DFT results

| Compound | Method | Shortest bond from adsorbate C to surface Ir [Å] | Shortest bond from adsorbate O to surface Ir [Å] | C-C bond length within the adsorbate [Å] | C-O bond length within the adsorbate [Å] |
|---|---|---|---|---|---|
| CH3C(CH3)O/Ir(111) | rev-vdW-DF2 | 2.13 | 2.18 | 1.52 | 1.44 |